Simulation summary

Calculations on BBiO4 (space group No. 82) with DFT-PBEsol yield a C33 of 28.14 GPa, a C44 of 15.06 GPa, a Poisson's ratio (Voigt–Reuss–Hill average) of 0.315, a longitudinal wave velocity of the polycrystalline aggregate of 2.765 km s⁻¹, a speed of sound (shear waves, polycrystal) of 1.436 km s⁻¹ and a Debye characteristic temperature from elastic data of 199.7 K.
Calculations on Sn6TeS2Se3 (space group No. 8) with PET-OMAD-S (machine-learned potential) yield a shear modulus (VRH average) of 13.89 GPa, a Hill-averaged Young's modulus of 36.05 GPa, a Poisson's ratio (Voigt–Reuss–Hill average) of 0.298, a longitudinal wave velocity of the polycrystalline aggregate of 2.871 km s⁻¹, a speed of sound (shear waves, polycrystal) of 1.541 km s⁻¹ and a Debye characteristic temperature from elastic data of 170.8 K.
Calculations on RbNaH2O2 (space group No. 6) (+2% isotropic strain within the (001) plane) with DFT-PBE yield a volume per atom of 17.8 Å3/atom.
With DFT-PBE, we obtain for briartite (Cu2FeGeS4) (uniaxial strain ε = -0.8% along [001]) (remark: not the ground state) an average transverse strain of 0.288 %.
With DFT-PBE, we obtain for TiSiC2 (space group No. 186) (uniaxial strain ε = -1.5% along [1-100]) a volume per atom of 11.7 Å3/atom.
Calculations on EuZnAlP2 (space group No. 11) with DFT-PBEsol yield a highest spin moment of any atom of 6.714 μB.
With DFT-PBEsol, we obtain for Li5MoNAs2 (space group P4/mmm) a formation energy per atom of -0.50 eV per atom.
Calculations on Pu2C3-type Lu2C3 with PET-OMat-S (machine-learned potential) yield a formation energy per atom of -0.32 eV per atom.
With DFT-r2SCAN, we obtain for Ge4ScBi3Te10 (space group Pm) (+0.75% biaxial strain in the (001) plane) (remark: doubtful) an elastic strain energy of 0.975 meV atom⁻¹.
With DFT-PBEsol, we obtain for SnW3O8 (space group R-3) (on the lattice of Zr3SnO8) an average DOS within approximately ±0.4 eV of the Fermi level of 0.393 states/eV per atom.
Calculations on CdHgI4 (space group No. 115) with PBE+D3(BJ) yield an orientationally averaged effective hole mass (harmonic average) of 0.562 m_e, a shear modulus (VRH average) of 5.54 GPa, a Hill-averaged Young's modulus of 14.65 GPa, a C11 of 30.22 GPa and a C12 of 4.60 GPa.
With MACE-MPA-0 (machine-learned potential), we obtain for Sr2TaSnO6 (space group No. 123) a volume per atom of 13.9 Å3/atom.